- Cd4TeSeS2 (space group #8): r²SCAN computed E_g^dir 0.870 eV